Simulation summary

ScGa2AlN4 (P3m1), -3% biaxial strain in the (0001) plane by DFT (r2SCAN) → strain component in the direction normal to (0001) 1.924 %
Ba₂BiNbO₆ (R3̄, no. 148), (0001) plane strained biaxially by +1% by DFT (r2SCAN) → strain component in the direction normal to (0001) -0.931 %
In3AlSb2As2 (R3m), +1.2% biaxial strain in the (0001) plane by DFT (r2SCAN) → strain component in the direction normal to (0001) -0.662 %
RbAg3Te2 (P-3m1), +1.6% biaxial strain in the (0001) plane by DFT (r2SCAN) → strain component in the direction normal to (0001) -2.530 %
Mo₂Si₃C₅ (R3m, no. 160), (0001) plane strained biaxially by -1% by DFT (r2SCAN) → strain component in the direction normal to (0001) 0.517 %
ScInN₂ (R3̄m, no. 166), (0001) plane strained biaxially by +0.8% by DFT (r2SCAN) → strain component in the direction normal to (0001) -0.415 %
ScSnIO6 (P312), -1.2% biaxial strain in the (0001) plane by DFT (r2SCAN) → strain component in the direction normal to (0001) 1.387 %
VCoGe (P6₃/mmc, no. 194), (0001) plane strained biaxially by -1.6% by DFT (r2SCAN) → strain component in the direction normal to (0001) 1.528 %
InGa₅P₅Sb (P3m1, no. 156), (0001) plane strained biaxially by +2.4% by DFT (r2SCAN) → strain component in the direction normal to (0001) -0.863 %
Cd₃Zn₄Se₇ (R3m, no. 160), (0001) plane strained biaxially by +2% by hybrid DFT (HSE06) → strain component in the direction normal to (0001) -1.361 %
InGaO₃ (R3c, no. 161), (0001) plane strained biaxially by +0.75% by DFT (r2SCAN) → strain component in the direction normal to (0001) -0.624 %
δ-Sb₂Te, (0001) plane strained biaxially by +3% by r2SCAN+D3(BJ) → strain component in the direction normal to (0001) -3.672 %
TiZr3SSe7 (P3m1), -0.5% biaxial strain in the (0001) plane by HSE06+D3 → strain component in the direction normal to (0001) 0.149 %
B₂AsSb (R3m, no. 160), (0001) plane strained biaxially by +2.4% by DFT (r2SCAN) → strain component in the direction normal to (0001) -0.560 %
FrKF₂ (R3̄m, no. 166), (0001) plane strained biaxially by -3.6% by DFT (r2SCAN) → strain component in the direction normal to (0001) 3.612 %
GeC (R3̄m, no. 166), (0001) plane strained biaxially by -1.5% by DFT (r2SCAN) → strain component in the direction normal to (0001) 0.239 %
Ga₃Al₃TeSe₂S₃ (P31m, no. 157), (0001) plane strained biaxially by -1% by r2SCAN+D3(BJ) → strain component in the direction normal to (0001) 0.707 %
ZnO (P3m1, no. 156), (0001) plane strained biaxially by -2.4% by hybrid DFT (HSE06) → strain component in the direction normal to (0001) 2.019 %
Nb2AlC (R-3m), +1.5% biaxial strain in the (0001) plane by DFT (r2SCAN) → strain component in the direction normal to (0001) -1.176 %
Sc₂GaN₃ (P3̄m1, no. 164), (0001) plane strained biaxially by -0.5% by DFT (r2SCAN) → strain component in the direction normal to (0001) 0.221 %
Fe2Co (P-3m1), -3% biaxial strain in the (0001) plane by DFT (r2SCAN) → strain component in the direction normal to (0001) 1.935 %
RbK₂LaBr₆ (R3, no. 146), (0001) plane strained biaxially by +1% by DFT (r2SCAN) → strain component in the direction normal to (0001) -1.399 %
ZnAl₄As₄S (R3m, no. 160), (0001) plane strained biaxially by +1.6% by DFT (r2SCAN) → strain component in the direction normal to (0001) -0.778 %
NaGeSb (P6₃mc, no. 186), (0001) plane strained biaxially by +1% by DFT (r2SCAN) → strain component in the direction normal to (0001) -0.731 %
Hf₂GeN (P6₃/mmc, no. 194), (0001) plane strained biaxially by +1.2% by DFT (r2SCAN) → strain component in the direction normal to (0001) -1.267 %
NaInSe₂ (P3̄m1, no. 164), (0001) plane strained biaxially by -1% by DFT (r2SCAN) → strain component in the direction normal to (0001) 0.488 %
PbBrI (R3̄m, no. 166), (0001) plane strained biaxially by -1% by HSE06+D3 → strain component in the direction normal to (0001) 1.130 %
Rh (P6₃/mmc, no. 194), (0001) plane strained biaxially by -2% by DFT (r2SCAN) → strain component in the direction normal to (0001) 1.283 %